Simulation summary

We ran r2SCAN ΔSCF on r2SCAN+rVV10 geometries on a Zr atom (bonded to 3 N and 5 C) of intact adsorbed ZrCp(NMe2)3 on clean RuAl(110) surface (coverage 1.00 per nm²) (remark: its lab check passed, but had no case like this; its calibration, in a metal, may not carry over; less sure for a transition metal in a compound) and found that its EB(Zr 3d5/2) (EF = 0, calibrated to one experimental line) is 180.36 eV.
We ran HISS on an interstitial Ir atom (Ir_i) in alpha-Al2O3 (net spin 1 μB at charge +2 and 0 μB at charge +1) (remark: this method missed its lab check) and found that its (+2/+1) thermodynamic transition level above the valence band edge is 5.32 eV and its (+2/+1) thermodynamic transition level below the conduction band edge is 4.12 eV.
When a Ga substitutional on Al (Ga_Al) in w-AlN (neutral, 1e20 defects/cm³) is calculated with r2SCAN + T-matrix and Boltzmann transport (remark: this method missed its lab check), the mean defect-induced phonon scattering rate at 2 THz is 0.37 ns⁻¹, the mean defect-induced phonon scattering rate at 3 THz is 2.7 ns⁻¹, the mean defect-induced phonon scattering rate at 4 THz is 16 ns⁻¹, the mean defect-induced phonon scattering rate at 6 THz is 200 ns⁻¹, the mean defect-induced phonon scattering rate at 8 THz is 61 ns⁻¹ and the mean defect-induced phonon scattering rate at 12 THz is 58 ns⁻¹.
When the reaction Mo(PhEt)2 → C16H19Mo* + H* (by C-H scission; Mo(PhEt)2 = bis(ethylbenzene)molybdenum) at a full inhibitor layer of aniline (bound by aniline → C6H6N* + ½ H2; 2.6 per nm²), less one molecule per cell, on bare molybdenum(110) (1.54 nm² cell) is calculated with r2SCAN+rVV10 (remark: a spectator ligand has slipped on or left its metal), the transition-state Bader charge of the reacting Mo atom is 0.24 e, the transition-state Bader charge of the reacting C atom is -0.38 e and the transition-state Bader charge of the reacting H atom is -0.12 e.
We ran rev-vdW-DF2//r2SCAN+rVV10 on the reaction Ru(tmm)(CO)3 → Ru(tmm)(CO)2* + CO (Ru(tmm)(CO)3 = tricarbonyl(trimethylenemethane)ruthenium) at a full inhibitor layer of 1,3-dimethylimidazol-2-ylidene (bound by IMe + H* → C5H9N2*; 0.7 per nm²) on a-SiO2 slab with 4.1 surface OH per nm² (1.45 nm² cell) (remark: not checked against measurements; one patch of a glass that a learned potential made; the slab has a lower form) and found that its reaction energy from the separated reactants to the adsorbed products is 0.42 eV and its reaction energy including product desorption, relative to the separated reactants is 0.61 eV.
We ran DFT-HSE06 on near-interfacial V_O defect containing 2 added H atoms, a-Al2O3 on a-InGaZnO4 (1.2 Å into the amorphous Al2O3 from interface 1) (remark: one site in one model; includes a wider rearrangement of the stack; a lower structure may be missing; the passivant doesn't stay bonded at the defect; an unsure charge correction; not checked against measurements) and found that its binding energy against dissociation into 2 free H atoms (positive = bound), at EF = EV of amorphous InGaZnO4 is 9.90 eV and its passivation energy gain relative to 2 free H atoms (positive = bound), for a midgap Fermi level in a-InGaZnO4 is 7.28 eV.
We ran ωB97M-V//r2SCAN+rVV10 on the reaction CH3* + H* → CH4(g) (recombinative desorption) at two bonded surface atoms (Ga-CH3 and As-H) on otherwise clean In0.5Ga0.5As(110) (1.46 nm² cell) (remark: r2SCAN+rVV10 missed its lab check on barriers; a higher saddle may lie on the way; one random arrangement of the alloy) and found that its barrier height is 1.77 eV and its reverse reaction barrier relative to the adsorbed product state is 2.14 eV.
We ran DFT (LDA) on monoclinic (P21/c) Hf0.5Zr0.5O2 with Gd on 6.25% of the cation sites and compensating vacancies on 1.56% of the O sites (clamped to the polar phase's (111) plane at +3% biaxial strain, in its own lowest orientation, one quasi-random Hf15Zr15Gd2O63 cell) (remark: not checked against measurements) and found that its shortest edge length of the pseudo-cubic unit cell is 4.962 Å, its bpc (apc ≤ bpc ≤ cpc) is 5.113 Å and its longest pseudocubic axis is 5.311 Å.
We ran harmonic transition-state theory on optB88-vdW//rev-vdW-DF2 on H abstraction from N2H4* forming NH2NH* and H* on Ru(0001) functionalized with 2.5 acac per nm² (1.59 nm² cell, acac: acetylacetonate) (remark: the same calculation in rev-vdW-DF2 missed its lab check on clean surfaces' barriers; the barrier may be too high, as the path starts above the reactants' lowest state) and found that its log₁₀ of the forward rate constant kf (s⁻¹) at 200 °C is 2.5, its log₁₀ of the forward rate constant kf (s⁻¹) at 300 °C is 4.5, its log₁₀ of the forward rate constant kf (s⁻¹) at 400 °C is 6.0 and its base-10 logarithm of the per-site reverse rate constant in s⁻¹ at 300 °C and unit coverages is 4.9.
We ran r2SCAN on r2SCAN+rVV10 geometries on an O atom (bonded to C and Si) of intact adsorbed (3-aminopropyl)triethoxysilane on hydroxylated monoclinic HfO2(-111), with 2.3 terminal OH and 2.3 bridging OH per nm² (coverage 0.76 per nm²) (remark: partly dissociated, with a bond stretched by over 18%; a bond of the surface opens) and found that its ground-state QTAIM charge of O is -1.39 e, its Bader charge of O with the core hole (hole charge included) is -0.79 e and its Bader electrons gained by the adsorbate upon core-hole creation (overestimates the charge transfer) is 0.13.
We ran G₀W₀@r2SCAN + r2SCAN relaxation energies on a Sb substitutional on Mg (Sb_Mg) in rock-salt MgO (remark: an unsure finite-size correction; the host's gap may be too narrow; not converged with the cell's size; not checked against measurements) and found that its (+3/+1) thermodynamic transition level above the valence band edge is 3.74 eV.
We ran rev-vdW-DF2 on the reaction CoH(PF3)4* + H* → Co(PF3)4* + H2* on Co/Si-terminated CoSi(100) (remark: this method missed its lab check) and found that its activation energy relative to the separately adsorbed reactants is 0.33 eV.
We ran r2SCAN with semicore states on an In atom (bonded to 6 O at 2.15 to 2.27 Å) in InGaZnO4 (amorphous, quench rate = 270 K/ps) (defect-free, quenched sample 4) (remark: such values missed their lab check, which had only other elements; a learned potential made the glass) and found that its C_Q (e²qQ/h) of ¹¹⁵In is 169 MHz.
When the reaction IrCp(CO)2* → Ir(cyclo[CCHCHCHCH])(CO)2* + H* on Al/Ir-terminated IrAl(110) is calculated with RPBE//rev-vdW-DF2 (remark: this method puts whole depositions too far uphill), the reaction energy relative to isolated adsorbed species, without coadsorbate interactions is -0.03 eV.
When gaseous NiCl(NH2)⁺ (cation of: amidochloronickel) is calculated with ωB97M-V//ωB97X-D3(BJ) (remark: a ground state's spin is unsure; spin-contaminated), the ground-state 2S + 1 value is 2.
We ran ωB97M-V/SMD//B3LYP-D4 with no outer waters on complex formation in water according to [Mn(H2O)6]²⁺ + C6H5O7³⁻ = [Mn(C6H5O7)(H2O)4]⁻ + 2 H2O (ligand, in any protonation state: citrate) (remark: this method missed its lab check; the method's mean absolute error on like measurements is 8.1 log units) and found that its log10 of the association constant at 25 °C is 14.7 and its standard molar Gibbs energy of reaction at 25 °C is -83.9 kJ/mol.
When the reaction Ga-O + H2O → Ga-OH + H-O of one molecule with one Ga-O bond in Ga2O3 (amorphous) (at one 1.84 Å bond picked as typical, with the attacked Ga bonded to 5 O, and the leaving O to 3 Ga at angles of 99° and 129° to the bond, with the molecule beside it, before it reacts) is calculated with r2SCAN+rVV10 (remark: a learned potential made the glass; other bonds change too), the net Bader charge of the gallium atom under attack is 1.94 e, the Bader charge on the leaving O atom is -1.27 e, the partial charge (Bader) on the molecule's O is -1.32 e and the transferred-H Bader charge is 0.65 e.
When the reaction MoF3* → MoF2* + F* on Si-terminated Mo3Si(110) is calculated with rev-vdW-DF2 (remark: this method puts whole depositions too far uphill), the reaction energy relative to isolated adsorbed species, without coadsorbate interactions is -0.08 eV.
We ran r2SCAN+rVV10 on a C atom (bonded to 3 H and N; one of 4 alike) of gaseous tetrakis(ethylmethylamido)zirconium (Zr(NEtMe)4) (isolated molecule) and found that its d_C-H is 1.10 Å and its d_C-N is 1.45 Å.
When an O atom (bonded to 1 In and 2 Ga; 2.97 Å from the defect) at an O vacancy holding one H (charge +1; as H on metal; the missing O was bonded to 2 In and 1 Ga; nearest metals Ga at 1.8 Å, In at 2.1 Å, In at 2.2 Å, Ga at 3.1 Å and Ga at 3.2 Å) in amorphous multicomponent oxide with In, Ga and Zn cations in a mole ratio of 1:3:2 is calculated with DFT-r2SCAN (remark: such values missed their lab check; a learned potential made the glass), the ¹⁷O quadrupole coupling constant (C_Q) is 5.74 MHz and the ηQ is 0.44.
We ran rev-vdW-DF2 on Br substituting for S in free-standing monolayer 1T-HfS2 and found that its favored charge state with the Fermi energy at the gap centre is 1 e.
When polar Pca2₁ HfO2 containing Ca on 6.25% of cation sites together with compensating O-site vacancies on 3.12% of O sites ((001) film at -2% biaxial strain, one quasi-random Hf30Ca2O62 cell) is calculated with r2SCAN+rVV10, the Z*(Ca), mean is 2.57 e, the Z*(Hf), mean is 5.14 e and the Z*(O), mean is -2.57 e.
When a surface Rh atom (bonded to 9 Rh, and to Cl of the adsorbate; level with the adsorbate-free surface's top heavy atom; one of 3 alike) beside the adsorbed product of the step MoO2Cl2 → MoO2Cl* + Cl* on clean (111) surface of rhodium (coverage 1.01 per nm²) is calculated with r2SCAN+rVV10 (remark: the product may have lower forms), the shortest Rh–Rh bond length is 2.62 Å, the longest Rh–Rh bond length is 2.76 Å and the length of the Rh-Cl bond to the adsorbed species is 2.45 Å.
When a free-standing (110) film of 8 cation layers cut from polar orthorhombic (Pca21) ZrO2 (polar axis c, with 1 × (O replaced by NH) on each face per 37 Å² cell) is calculated with one-shot HSE06 on r2SCAN+rVV10 orbitals and geometries (remark: not checked against measurements; sensitive to the arrangement of H; the k-mesh can miss a band edge), the E_vac − E_CBM(bulk) averaged over both faces is 1.16 eV.
When an O atom (bonded to 4 In at 2.16 to 2.23 Å) (the lower in coupling of 2 such) in amorphous In-Ga-Zn oxide (In:Ga:Zn = 10:1:1) (defect-free, quenched sample 2) is calculated with LAK on r2SCAN geometries (remark: such values missed their lab check; a learned potential made the glass; the sign means little, as η is near 1), the ¹⁷O quadrupole coupling constant (C_Q) is -1.07 MHz.
When cubic intermetallic NiAl in Pm-3m (under a constant hydrostatic pressure of 8 GPa, in tension along [100], other stresses relaxed, stress and strain counted from the hydrostatic state) is calculated with DFT-r2SCAN, the tensile stress (true) at 15% extension is 10.5 GPa, the tensile stress (true) at 17.5% extension is 11.7 GPa, the tensile stress (true) at 20% extension is 12.8 GPa, the tensile stress (true) at 22.5% extension is 14.0 GPa, the tensile stress (true) at 25% extension is 16.2 GPa and the tensile stress (true) at 27.5% extension is 18.9 GPa.
We ran DFT-r2SCAN on an O atom (bonded to 1 In, 1 Ga and 1 Zn at 1.84 to 2.04 Å) in amorphous multicomponent oxide with In, Ga and Zn cations in a mole ratio of 2:3:1 (defect-free, quenched sample 1) (remark: such values missed their lab check; a learned potential made the glass) and found that its ¹⁷O quadrupole coupling constant (C_Q) is 5.23 MHz and its ηQ is 0.45.
When the gas-phase ion-pair dissociation e⁻ + N2H → N2⁺ + H⁻ + e⁻ (parent molecule: diazenyl radical) is calculated with ωB97M-V//ωB97X-D3(BJ) (remark: not checked against measurements; unsure, as CCSD(T) disagrees; the neutral has a lower form), the thermochemical onset at 0 K is 14.90 eV.
When the gas-phase reaction WCl5 + SiF(OH)(OSiH3)2 → W(OSiF(OSiH3)2)Cl4 + HCl (second reactant: a molecular model of a silanol beside a fluoride; surface modeled: silica) is calculated with r2SCAN-D4//ωB97X-D3(BJ) (remark: not checked against measurements; strong spin-orbit coupling is left out), the Δ‡H at 298 K (doublet PES, referenced to separated reactants) is -15.0 kJ/mol.
When the gas-phase dissociative ionization e⁻ + BH3(SMe2) → BH3⁺ + Me2S + 2 e⁻ is calculated with PBE0-D3(BJ)//ωB97X-D3(BJ) (remark: not checked against measurements), the thermochemical onset at 0 K is 12.99 eV.
We ran rev-vdW-DF2 on the reaction Cu(P(CH3)3)(acac)(g) + 3/2 [Al(N(CH3)2)3]2(g) + 7/2 H2(g) → CuAl2(s) + Al(N(CH3)2)2(acac)(g) + P(CH3)3(g) + 7 HN(CH3)2(g) (acac: acetylacetonate) (remark: this method missed its lab check, putting depositions too far uphill) and found that its electronic reaction energy ΔEr is 1.81 eV, its reaction free energy at 200 °C with each gas at 1 bar is -0.78 eV, its reaction free energy at 300 °C with each gas at 1 bar is -1.41 eV and its reaction free energy at 400 °C with each gas at 1 bar is -2.01 eV.
When an O atom (bonded to 4 Zn at 1.91 to 2.07 Å) in amorphous Ga-Zn oxide (Ga:Zn = 1:2) (defect-free, quenched sample 1) is calculated with LAK on r2SCAN geometries (remark: such values missed their lab check; a learned potential made the glass), the ¹⁷O quadrupole coupling constant (C_Q) is 2.08 MHz.